1. TiWCo₃ (space group #9): PET-OMat-S (machine-learned potential) (remark: without LO-TO splitting) maximum zone-center phonon frequency (no LO-TO splitting) 314 cm-1
2. Cr₃Sn (space group #223), keeping the Cr₃Al lattice: SevenNet-0 (machine-learned potential) incompressibility 427 GPa
3. Kr (space group #225): HSE06+D3 volume per atom 54.5 Å³/atom
4. ICl₃ (space group #2), at p = 1 GPa: LDA calculated band gap 1.44 eV
5. Ag2ZnSiS4 (space group I-4), -1.5% biaxial strain in the (001) plane: PBEsol volume per atom 20.0 Å³/atom
6. Sr₂NiO₃Cl (space group #129): r2SCAN incompressibility 63 GPa
7. HfZrAg₈ (space group #12): LDA volume per atom 16.9 Å³/atom
8. Mn₂Co₃PtNi₂ (space group #25): r2SCAN incompressibility 184 GPa
9. Sr₂Pd₂GeSi (space group #99): r2SCAN E_form -0.67 eV atom⁻¹
10. Nb₂CrRu (space group #225): PBEsol (remark: doubtful) avg. Fermi velocity vF 3.468 10⁵ m/s
11. Zr₄C₂SbS (space group #187): SevenNet-l3i5 (machine-learned potential) incompressibility 147 GPa
12. NiAu₂ (space group #12), at p = 4 GPa: MACE-MPA-0 (machine-learned potential) volume per atom 15.3 Å³/atom
13. Ta11Cr (space group Cmmm), +2.4% biaxial strain in the (001) plane: r2SCAN longest Cr bond length in the first coordination shell 2.824 angstrom, εzz (z normal to the (001) plane) -2.755 %
14. Sc₂OS₂ (space group #129): rVV10 volume per atom 17.6 Å³/atom
15. VAs (space group #109): MS1 optical reflectivity at a wavelength of 589 nm 47.74 %, refractive index n (λ = 589 nm) 3.618, k at 589 nm 2.523, refractive index n (λ = 193 nm) 1.644, k at 193 nm 3.005
16. Cd₃Hg₂S₄Se (space group #44): r2SCAN (remark: doubtful) E_form -0.42 eV atom⁻¹
17. MgTiCl₆ (space group #148): PBEsol calculated minimum direct band gap 1.954 eV
18. InCuTiCl₆ (space group #149), biaxially strained by -1.5% in the (0001) plane: HSE06 calculated band gap 1.37 eV
19. Rh₅Ni₄ (space group #12): PET-OMat-S (machine-learned potential) lowest zone-center optical phonon frequency (negative if imaginary) 102.9 cm-1
20. Mn₃IrRhSe₈ (space group #8), at p = 2 GPa: PBEsol (remark: not the ground state) net magnetic moment μ 0.72 Bohr magnetons per atom
21. Cs₆TaNbTe₈ (space group #215): r2SCAN absorption edge at α = 10 μm⁻¹ 2.055 eV, optical reflectivity at a wavelength of 589 nm 25.17 %, refractive index n (λ = 589 nm) 2.869, k at 589 nm 0.605, refractive index n (λ = 193 nm) 1.632, k at 193 nm 1.574
22. ZrVMo₂N₄ (space group #156): PET-MAD-S 1.6 (machine-learned potential) volume per atom 10.2 Å³/atom
23. B₂AsBi (space group #160), uniaxial [11-20] strain of -2%: HSE06 calculated minimum direct band gap 0.814 eV
24. CdAlAsTe (space group #160): PBEsol C13 34.10 GPa, C33 106.1 GPa, C44 20.15 GPa, Hill-averaged Poisson ratio 0.309, longitudinal wave velocity of the polycrystalline aggregate 4.080 km s⁻¹, polycrystalline transverse sound velocity 2.145 km s⁻¹
25. NbW₄Mo (space group #12): MACE-MPA-0 (machine-learned potential) incompressibility 336 GPa
26. LaNiAl (space group #12): MACE-MPA-0 (machine-learned potential) incompressibility 57 GPa
27. PdNi₂ (space group #164), biaxially strained by +0.75% in the (0001) plane: PET-OMat-S (machine-learned potential) E_strain 1.534 meV per atom, average in-plane stress (tensile positive) 2.575 GPa
28. YNi₄B (space group #191), biaxially strained by -0.5% in the (0001) plane: r2SCAN unit-cell parameter a 4.925 angstrom, cell length c 6.905 angstrom, density ρ 7.657 g/cm^3, ⟨dNN⟩ 2.234 angstrom, min. B–1NN distance 2.025 angstrom, longest B bond length in the first coordination shell 2.025 angstrom
29. LuZrFeGe₂ (space group #12), keeping the ScZrFeGe₂ lattice: r2SCAN density of states within about 0.2 eV of the Fermi energy 0.612 states/eV per atom
30. CrTe₃Se₈ (space group #164): TM (remark: doubtful: it includes the strain energy of another functional's geometry) E_form -0.14 eV atom⁻¹
31. C6H4BrNO2 (space group P1), at 2 GPa: PBEsol+D3(BJ) calculated band gap 2.99 eV
32. Sc5Co4In (space group P4/mmm): PBEsol volume per atom 16.0 Å³/atom